DFT results

crystal  case  method  remark  valence-band-edge shift from the wurtzite phase, referenced to the anions [eV]  conduction band edge position relative to the wurtzite conduction band edge, aligned at the anions [eV]
rock salt AlN with P on 8.33% of the anion sites  fully relaxed Al48P4N44 supercell  HSE06 on r2SCAN+rVV10 geometries  not checked against measurements  1.56  -0.29
zinc blende ZnO with Ga on 4.17% of the cation sites and compensating vacancies on 2.08% of the cation sites  stress-free, one quasi-random Zn45Ga2O48 cell  HSE06 on r2SCAN+rVV10 geometries  not checked against measurements  0.05  -0.11
lithium and boron co-doped zinc blende ZnO, 8.33 at.% Li and 8.33 at.% B on the cation sublattice  relaxed lattice parameters and positions (zero stress), one Zn40Li4B4O48 SQS, no configurational averaging  HSE06 on r2SCAN+rVV10 geometries  not checked against measurements  -0.21  -0.06
planar-constrained hexagonal h-AlN with 4.17% of the cations replaced by Be and 4.17% by Ti  relaxed lattice parameters and positions (zero stress), one Al44Be2Ti2N48 SQS, no configurational averaging  HSE06 on r2SCAN+rVV10 geometries  not checked against measurements  1.16  -0.17
planar-constrained hexagonal h-AlN with 8.33% of the cations replaced by Ca and 8.33% by Sn  relaxed lattice parameters and positions (zero stress), one Al40Ca4Sn4N48 SQS, no configurational averaging  HSE06 on r2SCAN+rVV10 geometries  not checked against measurements  0.58  0.45
layered hexagonal (held flat) GaN with Sr on 8.33% of the cation sites and Si on 8.33% of the cation sites  stress-free, one quasi-random Ga40Sr4Si4N48 cell  HSE06 on r2SCAN+rVV10 geometries  not checked against measurements  0.13  -0.16
layered hexagonal (held flat) ZnO with Li on 8.33% of the cation sites and compensating vacancies on 4.17% of the O sites  stress-free, one quasi-random Zn44Li4O46 cell  HSE06 on r2SCAN+rVV10 geometries  not checked against measurements  0.11  -0.05